Q: What does r²SCAN+rVV10 with HSE06 band edges give for antisite tellurium on the selenium sublattice (TeSe) in In2Ba4Te2Se5 [#127] (Wyckoff position 8k (0.34, 0.84, 0.2), at the defect's most favourable chemical potential limit) (remark: further charges may be stable)?
A: The defect formation energy E^f for a mid-gap Fermi level is 0.30 eV.

Task: estimate the r²SCAN+rVV10 with HSE06 band edges result for a substitutional lithium impurity at the cadmium site (LiCd) in Cd2SeS [#156] (Wyckoff site 1a, (x, y, z) = (0, 0, 0), atomic chemical potentials minimizing the defect formation energy).
Answer: defect formation energy E^f for a mid-gap Fermi level 0.37 eV